Computed values

Experimentally, Si0.5Ge0.5 (alloy, amorphous) has an optical gap of 1.45 eV (film, hydrogenated a-Si,Ge:H, about 50 at.% Ge, glow discharge, Tauc plot). We ran r2SCAN-L on bismuth incorporated on the silicon sublattice in Ge1 Si1 (Pmmn) (1 in every 16 substituted) and found that its calculated widest band gap in the vicinity of the Fermi level is 0.302 eV and its calculated energy gap between occupied and unoccupied states is 0.000 eV.